Calculated properties

At the the study of a defect (r²SCAN, against HSE06's band edges) level, the copper vacancy in YCu2ScTe2Se2 (space group P3m1) shows a formation energy of the defect with the Fermi level at mid-gap, under growth conditions that favour it of -0.51 eV.

At the the study of a defect (r²SCAN+rVV10, against HSE06's band edges, with one trapped carrier's self-interaction removed) level, Pb on Bi's site in Bi2MgCdZnBr12 (space group P312) shows a formation energy of the defect with the Fermi level at mid-gap, under growth conditions that favour it of 0.81 eV.

According to the study of a defect (r²SCAN+rVV10, against HSE06's band edges, with one trapped carrier's self-interaction removed), a boron substitutional on carbon in GeSi3C4 (space group P6_3mc) has a formation energy of the defect with the Fermi level at mid-gap, under growth conditions that favour it of 1.39 eV.

According to the study of a defect (r²SCAN+rVV10, against HSE06's band edges), a selenium substitutional on bromine in RbCu2Br3 (space group Pnma) has a formation energy of the defect with the Fermi level at mid-gap, under growth conditions that favour it of 0.12 eV.